Simulation summary

Calculations on an In atom (bonded to 5 O; to 6 O without the defect; 2.22 Å from the defect) at an O vacancy (charge 0; the missing O was bonded to 3 In and 1 Ga; nearest metals Ga at 1.4 Å, In at 1.9 Å, In at 2.2 Å, In at 2.6 Å and Ga at 3.4 Å) in amorphous InGaZnO4 with r²SCAN (remark: such values missed their lab check, which had only other elements; a learned potential made the glass) yield a nuclear quadrupole interaction constant C_Q(¹¹⁵In) of -77 MHz and an electric-field-gradient (EFG) asymmetry η of 0.70.